DFT results

We ran DFT (PBEsol) on Pt_{Fe} in LiLa2FeO6 (R-3) (1 of 4 replaced) (remark: not the ground state) and found that its total spin magnetic moment of the cell is 10 μ_B and its maximum atom-resolved spin moment is 2.208 μ_B.